{"formula": "KPtF6", "case": "(11-20) film, about 7 Å thick, with Cl for the outermost F", "xc": "HSE12s", "calculated band gap Eg [eV]": 0.00}
{"formula": "Sr5Zn6", "sg": "Cmmm", "case": "neutral Zn vacancy (site 2 of 3), 33-atom cell, Sr-rich", "xc": "r²SCAN+SOC", "remark": "doubtful: it includes the strain energy of another functional's geometry", "formation energy [eV]": 0.35}
{"formula": "monoclinic ordered In0.5GaAl0.5O3", "sg": "C2/c", "xc": "HSE06", "calculated smallest valence-to-conduction band gap at the same k-point [eV]": 3.921}
{"formula": "tetragonal ordered Zr0.2Ti0.8Fe(110) slab", "sg": "P4/mmm", "case": "6.3 Å film", "xc": "EAM (force field)", "γ_surf [J m⁻²]": 1.92}
{"formula": "orthorhombic InAlSc4N6", "sg": "Cmmm", "xc": "PBEsol", "G_VRH [GPa]": 147.6, "polycrystalline Young's modulus (Hill) [GPa]": 358.4, "highest zone-center phonon frequency of the computed cell [1/cm]": 616.5, "Poisson's ratio (Voigt–Reuss–Hill average)": 0.214, "speed of sound (longitudinal, polycrystalline) [km s⁻¹]": 8.919, "aggregate shear-wave velocity VS [km s⁻¹]": 5.378}
{"formula": "tetragonal AlAuTa2", "sg": "P4mm", "xc": "MACE-MPA-0 (machine-learned potential)", "elastic stiffness coefficient c11 [GPa]": 263.1, "elastic stiffness coefficient c12 [GPa]": 132.0, "elastic stiffness coefficient c13 [GPa]": 156.6, "elastic stiffness coefficient c33 [GPa]": 246.6, "elastic stiffness coefficient c44 [GPa]": 41.38}
{"formula": "tetragonal MgSrBa2O", "sg": "P4/mmm", "case": "K_Ba center, 1 in 12", "xc": "r²SCAN+rVV10", "electronic density of states near the Fermi level (within about 0.4 eV) [states/eV per atom]": 0.721}
{"formula": "monoclinic SnZrS2Te2", "sg": "Pm", "case": "two-dimensional structure, 2 layers", "xc": "LDA", "remark": "doubtful", "WF [eV]": 5.64}
{"formula": "orthorhombic RhSr2BaO5", "sg": "Immm", "case": "Bi_Rh center, 1 in 4", "xc": "r2SCAN", "a-axis length [angstrom]": 3.951, "lattice parameter b [angstrom]": 6.010, "c-axis length [angstrom]": 11.81, "mean dopant–neighbour distance over the 6 closest atoms [angstrom]": 2.067, "change in average atomic volume [%]": 3.212}
{"formula": "Sr2Ir3AgSn4", "sg": "P-4m2", "case": "Cu substituting for Ag, 1 in 4", "xc": "PBEsol", "substitution energy [eV]": 0.01}
{"formula": "Sn3Ge2Si", "sg": "Cm", "case": "(010) surface, 6.4 Å film, hydrogen-capped", "xc": "PBEsol", "surface formation energy with respect to the bulk and H2 molecules [J m⁻²]": 0.391}
{"formula": "trigonal ordered Ta0.5Nb0.5W1.75Mo0.25", "sg": "P3m1", "case": "Hf_Nb center (14-fold site), 1 in 6", "xc": "r2SCAN", "substitution energy [eV]": 0.51}
{"formula": "monoclinic CoZn3F8", "sg": "C2/m", "xc": "r2SCAN", "theoretical density [g/cm^3]": 4.863, "average nearest-neighbor distance [angstrom]": 2.015, "a-axis length [angstrom]": 9.395, "lattice parameter b [angstrom]": 6.307, "c-axis length [angstrom]": 4.692, "lattice parameter β (conventional cell) [deg]": 90.11}
{"formula": "tetragonal AgNbHf(100) slab", "sg": "P4/nmm", "case": "6.8 Å film", "xc": "HSE06", "electronic density of states near the Fermi level (within about 0.2 eV) [states/eV per atom]": 0.757}
{"formula": "In2Al2BAs5", "sg": "R3m", "xc": "r2SCAN", "calculated band gap Eg [eV]": 0.00}
{"formula": "hexagonal AuYSi(10-10) slab", "sg": "P-62m", "case": "12.0 Å film", "xc": "HSE12", "remark": "doubtful: it includes the strain energy of another functional's geometry", "γ_surf [J m⁻²]": 1.64}
{"formula": "cubic NiRuSc2", "sg": "Fm-3m", "case": "V_Ni^{0} center, 32-atom cell", "xc": "HSE06", "electronic density of states near the Fermi level (within about 0.4 eV) [states/eV per atom]": 0.359}
{"formula": "InPt5", "case": "slab cut parallel to the (010) plane, about 8 Å thick ({110} on the underlying cubic axes), with Au for the outermost Pt", "xc": "optB86b-vdW", "WF [eV]": 5.26}
{"formula": "triclinic In5Rb6GeAs6", "sg": "P-1", "case": "middle pair", "xc": "PBEsol", "remark": "doubtful", "pair binding energy (negative = bound) [eV]": 0.005}
{"formula": "rhombohedral Al2InBAs4", "sg": "R3m", "xc": "PBEsol", "lowest zone-center optical phonon frequency (negative if imaginary) [1/cm]": 41.38}
{"formula": "delafossite YCuO2", "sg": "R-3m", "case": "Nb substituting for Cu, 14.3% Nb", "xc": "PBEsol", "total magnetic moment per cell [μ_B]": 2}
{"formula": "Ca2Ni6GeC", "sg": "R-3m", "case": "Co substituting for Ni, 1 in 24", "xc": "HSE06", "substitution energy [eV]": 0.96}
{"formula": "rhombohedral InAuPd2Sc4", "sg": "R-3m", "xc": "MACE-MPA-0 (machine-learned potential)", "compression modulus [GPa]": 79}
{"formula": "orthorhombic Co2IrCr(001) slab", "sg": "Cmcm", "case": "8.0 Å film", "xc": "N12", "remark": "doubtful", "electronic density of states near the Fermi level (within about 0.2 eV) [states/eV per atom]": 1.249, "spin polarization near the Fermi level [%]": -28.03, "maximum spin magnetic moment on a single atom [μ_B]": 1.651}
{"formula": "Al4HfZr2C6", "sg": "R-3m", "xc": "HSEsol", "remark": "doubtful", "electronic density of states near the Fermi level (within about 0.4 eV) [states/eV per atom]": 0.097}
{"formula": "monoclinic Nb2Ti2CN3", "sg": "C2/m", "xc": "PET-OMat-S (machine-learned potential)", "remark": "without LO-TO splitting", "highest-frequency Γ mode without LO–TO splitting [1/cm]": 743}
{"formula": "monoclinic RhInNa2O4", "sg": "P2/m", "case": "Pb_Na center (site 1 of 2), 1 in 8", "xc": "r2SCAN", "calculated largest spacing between adjacent energy levels near the Fermi level [eV]": 1.385, "calculated gap between the highest occupied and lowest unoccupied levels [eV]": 0.000}
{"formula": "monoclinic lanthanum orthoantimonate", "sg": "C2/c", "xc": "SevenNet-0+D3(BJ) (machine-learned potential)", "G_VRH [GPa]": 58.68, "polycrystalline Young's modulus (Hill) [GPa]": 152.5, "highest zone-center phonon frequency of the computed cell [1/cm]": 683.8, "Poisson's ratio (Voigt–Reuss–Hill average)": 0.299, "speed of sound (longitudinal, polycrystalline) [km s⁻¹]": 5.651, "aggregate shear-wave velocity VS [km s⁻¹]": 3.025}
{"formula": "rhombohedral PtPbNi2O6", "sg": "R3", "case": "V_Ni^{0} center (site 2 of 2), 40-atom cell", "xc": "PBEsol+DMFT", "largest local d moment surviving at long times in the paramagnet [μ_B]": 1.754, "largest instantaneous d-shell magnetic moment [μ_B]": 1.843}
{"formula": "tetragonal Rh2Cr", "sg": "I4/mmm", "xc": "PBEsol", "lowest zone-center optical phonon frequency (negative if imaginary) [1/cm]": 135.0}
{"formula": "MgBe2P2", "sg": "P-3m1", "xc": "HSE06", "E_form [eV atom⁻¹]": -0.57}
{"formula": "rhombohedral Ba3Si2GeO9", "sg": "R-3m", "xc": "rigid-ion Morse (force field)", "volume per atom [Å3/atom]": 12.5}